DFT results

Crystal, Space group, Functional, Result
hexagonal Bi3Ca5H, "P63/mcm, no. 193", r²SCAN+rVV10 shifted to the HSE06 gap, calculated absorption edge offset above E_g 0.88 eV; direct absorption edge (α = 10 μm⁻¹) 1.82 eV; direct-transition absorption coefficient α(589 nm) 14 per μm; photovoltaic efficiency limit of a 0.5 μm film from direct optical transitions 2.9 %
orthorhombic K2LuNaP2, "Ibam, no. 72", r²SCAN+rVV10, ⟨V_Bader⟩(K) 24.5 Å3; ⟨V_Bader⟩(Na) 9.9 Å3; ⟨V_Bader⟩(Lu) 16.9 Å3; ⟨V_Bader⟩(P) 47.2 Å3
monoclinic C5H5O2N3, "P21/m, no. 11", r²SCAN+rVV10, zz component of the O electric-field-gradient tensor in its principal axis system -13.4 ×10²¹ V/m²; EFG asymmetry parameter η at the O site 0.29; abs(C_Q) for O 8.31 MHz; O NQR frequency ν_NQR (highest line) 2.45 MHz
tetragonal Pd2Si2Tb, "I4/mmm, no. 139", r²SCAN, nearest-neighbour Si–Si distance 2.32 angstrom; nearest-neighbour bond length d(Pd–Si) 2.45 angstrom; nearest-neighbour bond length d(Tb–Si) 3.15 angstrom
rhombohedral Gd2H4S, "R-3m, no. 166", r²SCAN, K/G 1.42; longitudinal sound velocity v_L 5.03 km/s; transverse acoustic velocity 3.03 km/s; mean sound speed 3.35 km/s; Debye temperature 432 K; minimum lattice thermal conductivity 1.2 W/m·K
monoclinic Cr2MgMn4O12, "C2, no. 5", r²SCAN+U+rVV10, electron effective mass along the b axis 2.5 mₑ; effective electron mass at 4° to the a direction 3.6 mₑ; electron effective mass at 4° from c* 6.0 mₑ
monoclinic HgSO4·3H2O, "Cc, no. 9", HSE06, "calculated smallest direct band-gap energy E_g,dir 4.64 eV; bandgap calculated with spin–orbit coupling (SOC) 4.42 eV; calculated spin-orbit-corrected direct band-gap energy 4.59 eV"
rhombohedral AlMg2Pt4Y, "R-3m, no. 166", r²SCAN, ⟨V_Bader⟩(Y) 14.1 Å3; ⟨V_Bader⟩(Mg) 5.3 Å3; ⟨V_Bader⟩(Pt) 26.5 Å3; ⟨V_Bader⟩(Al) 5.3 Å3
tetragonal Cs4HfS4, "I-42m, no. 121", r²SCAN+rVV10, electron eff. mass (ab plane) 1.2 mₑ; electron effective mass m_e* along the c direction 0.64 mₑ
tetragonal AlCaMgY, "P4mm, no. 99", r²SCAN, unscreened free-electron (Drude) plasma energy 3.25 eV; lowest bulk plasmon energy 11.76 eV; Q_LSP (−ε′/ε″) at 633 nm 0.28; solar energy absorption of an opaque layer 40 %; daylight transmittance of a 10 nm film 29 %; bandwidth of hyperbolic dispersion 0.00 eV
cubic Bi4Hf3Ni3, "I-43d, no. 220", r²SCAN, formation energy -0.24 eV per atom
monoclinic Ag2CrO5, "C2/c, no. 15", r²SCAN, electron effective mass m* 4.10 mₑ